crystal	symmetry	case	functional	remark	result
Ga dangling bond (backed by three N) with Si in place of the Ga near the interface of SiO2 on GaN(1-100)	-	distance from interface 1 into the GaN: 0.6 Å	HISS	one site in one model; a hybrid's energy for a metal is a doubtful reference; not checked against measurements	passivation reaction energy (negative if exothermic) exchanging atoms with Si and α-Ga (Fermi level at mid-gap of GaN) -0.01 eV
reaction IrCp(CO)2* → Ir(cyclo[CCHCHCHCH])(CO)2* + H* on Ir(111) precovered with 3.7 NH per nm²	-	simulation cell of 1.61 nm² in the surface plane	harmonic transition-state theory on RPBE//rev-vdW-DF2	the layer has a lower arrangement that the search missed; the layer rearranges into a higher form than its reference, and a lower one may exist; the search may have missed a lower arrangement of the layer; may be too fast, as any rise to the separated fragments isn't counted	log10(sr) at 300 °C, with sr the reactive sticking coefficient without blocking by the layer -7.4
the gas-phase ion-pair formation e⁻ + V(NtBu)H3 → V(NtBu)H2⁺ (rearranged) + H⁻ + e⁻	-	-	ωB97M-V//ωB97X-D3(BJ)	not checked against measurements; unsure, as CCSD(T) disagrees; the double hybrid and the other functionals disagree	thermochemical onset at 0 K 7.38 eV
GaP (F-43m) with Sn on 3.12% of the Ga sites (7.7×10²⁰ cm⁻³)	-	periodic array of neutral dopants, at the undoped r2SCAN lattice, no spin-orbit coupling	TASK on r2SCAN geometries	not checked against measurements; the sampled k-points may miss some valleys	Fermi energy above the conduction band edge for jellium doping of the pure host to the same electron density 0.225 eV
tin on the zinc site near the interface of a-Al2O3 on a-InGaZn4O7	-	at a depth of 0.3 Å in amorphous Al2O3 from interface 2, 3-fold coordinated by O	HSE06	one site in one model; a metastable level; this method missed its lab check; includes rebonding	vertical transition level relative to the a-InGaZn4O7 valence band maximum, q = +1 → 0 2.79 eV; energy gained by relaxing the defect in charge state 0 from the geometry of charge state +1 1.10 eV; vertical transition level relative to the a-InGaZn4O7 valence band maximum, q = 0 → +1 0.56 eV; energy gained by relaxing the defect in charge state +1 from the geometry of charge state 0 1.13 eV; total mass-weighted displacement, +1/0 4.0 amu^½ Å
tetragonal BaTiO3	P4mm	Y on Ti's site	r²SCAN	the perfect host is probably unstable at 0 K	Bader charge of the Y atom in charge state +1 2.19 e
clean (001)-oriented monoclinic HfO2 surface	-	Cl atom (bonded to Ti; one of 2 alike) of intact adsorbed TiCl4, at a coverage of 0.95/nm²	r2SCAN ΔSCF on r2SCAN+rVV10 geometries	its lab check passed, but had no case like this; the surface is metastable, as it has a lower form; at best metastable, as a reacted form is lower	Cl 2p3/2 binding energy (referenced to the vacuum level of the adsorbate-free surface, calibrated to one measured line) 204.45 eV
a-In–Ga–Zn–O with cation ratio In:Ga:Zn = 2:1:2	-	Zn atom (bonded to 4 O; 3.88 Å from the defect) at interstitial H (charge -1; as a hydroxyl; nearest metals Zn at 2.5 Å, In at 2.8 Å, In at 3.0 Å, In at 3.1 Å and Zn at 3.2 Å)	r²SCAN	such values missed their lab check; a learned potential made the glass; metals trap two of the electrons, and in HSE06 such forms are almost never as stable as charge +1	⁶⁷Zn NQCC (C_Q) -18.4 MHz; ηQ 0.54
HF-induced Si–Si bond scission in the silicon model cluster SiH2(SiH3)–SiH3 in the aqueous phase	-	4 extra explicit H2O, [etchant] = 1 M, associative alternative to the lowest pathway found	LC-ωPBE-D3(BJ)/SMD//B3LYP-D4	this method missed its lab check	maximum Gibbs energy rise from the reactants or any minimum to a later transition state at 25 °C 123.9 kJ/mol
GaN	-	manganese atom occupying a gallium lattice site neighboring beryllium in an interstitial position, charge +2, spin 2, about Cs symmetry, nucleus: Ga with 4 N at 1.92 to 1.95 Å, 3.24 Å from the atom with the most spin, mean of 2 alike	HSE06	the isotropic part lacks core polarization	⁶⁹Ga isotropic hyperfine coupling 15.5 MHz; b(⁶⁹Ga) (axial hf term, A∥ = a + 2b) 1.10 MHz
amorphous Ga-Zn oxide (Ga:Zn = 1:5)	-	O atom (bonded to 1 Ga and 3 Zn; 3.52 Å from the defect) at an O vacancy (charge 0; the missing O was bonded to 4 Zn; nearest metals Zn at 1.5 Å, Zn at 1.8 Å, Zn at 1.9 Å, Zn at 2.5 Å and Zn at 3.3 Å)	r²SCAN	such values missed their lab check; a learned potential made the glass	¹⁷O QCC (C_Q) 3.12 MHz; ηQ 0.69
the gas-phase insertion SiH2I2 + SiF2 → SiH2ISiF2I	-	-	ωB97M-V//ωB97X-D3(BJ)	-	Eckart tunneling coefficient of the highest-lying transition state at 100 °C 1; Eckart tunneling coefficient of the highest-lying transition state at 200 °C 1; Eckart tunneling coefficient of the highest-lying transition state at 300 °C 1; Eckart tunneling coefficient of the highest-lying transition state at 400 °C 1
single Sb adatom on bare rutile TiO2(110)	-	unreacted on the surface	rev-vdW-DF2	the same calculation in r2SCAN+rVV10 missed its lab check; depends on the slab's thickness	binding energy relative to the free atom (positive = bound) 1.58 eV
diffusion of the pair of substitutional Ta and a vacancy on Ti sites along the (011) twin boundary in C54 TiSi2	-	axes ordered a < b < c	RPBE	not checked against measurements	migration barrier along [01-1] 3.94 eV
bulk InAs (F-43m) in which 3.12% of the indium sites are occupied by hafnium (impurity density 5.6×10²⁰ cm⁻³)	-	periodic dopant array, charge state q = 0, cell fixed to the undoped r2SCAN+rVV10 lattice, no SOC	r²SCAN	not checked against measurements; dopant states pin the Fermi level, so the carrier count is an estimate	ΔEV on doping (host-core aligned) -0.122 eV; spectral weight PKm(k) of the valence band edge state 91 %; Hf-projected weight of the valence-band edge 2.7 %; valence band edge spin splitting (minority minus majority) 0.004 eV; ΔEC on doping (host-core aligned) 0.060 eV; spectral weight retained by the conduction band edge 97 %
SiO2 on Si(001)	-	O dangling bond (backed by one Si) with added CH3 (charge 0; 4.8 Å into the amorphous SiO2 from the interface; nearest its centre are C at 0.1 Å, H at 1.1 Å and H at 1.1 Å) in a stack	PBEsol on HSE06 geometries	atoms' shifts narrowly missed their lab check; one small model of the interface	defect-induced O 1s core-level binding-energy shift without final-state effects, for an individual atom 3.8 Å from the defect centre 0.11 eV; defect-induced initial-state O 1s binding-energy shift averaged over 2 atoms 3.9 Å from the defect center 0.07 eV; defect-induced initial-state Si 2p binding-energy shift averaged over 2 atoms 4.1 Å from the defect center 0.10 eV; defect-induced O 1s core-level binding-energy shift without final-state effects, for an individual atom 4.1 Å from the defect centre -0.38 eV; defect-induced Si 2p core-level binding-energy shift without final-state effects, for an individual atom 4.3 Å from the defect centre -0.13 eV